Computed values

a collision-limit estimate on PBE0-D3(BJ) with Lindemann falloff gives the gas-phase reaction BH2N(C(CH3)(NCH3))(CH3) → BH2N(C(CH3)(N))(CH3) + CH3 (remark: not checked against measurements) a decadic logarithm of the maximum rate coefficient in s⁻¹ at 300 °C in 100 Pa of N2 of -11.0.